formula & space group & method & remark & result \\
\hline
BaMnBi2O8 & C2/m & PBE0 & - & computed band gap 3.12 eV \\
Fe2 Ni3 Pt1 V2 & I4mm & r2SCAN meta-GGA & - & elastic constant C13 156.7 GPa; elastic constant C33 333.1 GPa; elastic constant C44 126.0 GPa; largest spin moment on one atom 3.034 μB; Poisson's ratio (Hill average) 0.308; longitudinal speed of sound in a polycrystal 5.658 km/s \\
Bi3 Fe1 Mn1 O14 Sb3 & R$\bar{3}$m & r2SCAN meta-GGA & not the ground state & volume 13.0 Å³/atom \\
Hf1 O3 Zn1 & R$\bar{3}$ & HLE17 & - & mean electron effective mass 1.93 m_e \\